Calculated properties

## otherwise hydrogen-terminated Si(110) surface, band of the antisymmetric Si-H stretch of SiH3 bonded to Ge (one mode per cell) at the reacting site after the step SiH4(g) → SiH3* + H* (at two bonded surface atoms (bare Ge and bare Ge)), slab model with a cell area of 1.3 nm²
r²SCAN+rVV10 results
remark: not checked against measurements; this method's intensities are noisy on Si and Ge, and weak ones by twofold or more; the product may have lower forms
surface-normal component of the infrared intensity per cell: 0.3 km/mol

## hydroxylated (101) face of α-cristobalite SiO₂ with 4.9 OH nm⁻² present as single silanols, band of the symmetric C-H stretch of CH3 bonded to N (2 modes per cell) at the reacting site after the step O-Hf(C5H5)(NMe2)2* → O-HfH(C5H5)(NMe2)* + MeN=CH2 (earlier: HfCp(NMe2)3 binds at O-H and loses NMe2 as HNMe2), slab model with a cell area of 1.6 nm²
r²SCAN+rVV10 results
remark: not checked against measurements; the product may have lower forms
surface-normal component of the infrared intensity per cell: 38 km/mol